{"compound": "monoclinic Rb2BeBr4", "space_group": "P21/m", "method": "r2SCAN with spin–orbit coupling", "valence-band spin splitting [meV]": 0.00, "valence-band spin-splitting strength α_v [eV Å]": 0.00, "spin-orbit-induced spin splitting in the conduction band [meV]": 0.00, "coefficient α of the linear-in-k spin splitting in the conduction band [eV Å]": 0.00}
{"compound": "orthorhombic K2Zn2Be2Si3O11", "space_group": "Imma", "method": "r2SCAN with spin–orbit coupling", "valence-band spin splitting [meV]": 0.00, "valence-band spin-splitting strength α_v [eV Å]": 0.00, "spin-orbit-induced spin splitting in the conduction band [meV]": 0.00, "coefficient α of the linear-in-k spin splitting in the conduction band [eV Å]": 0.00}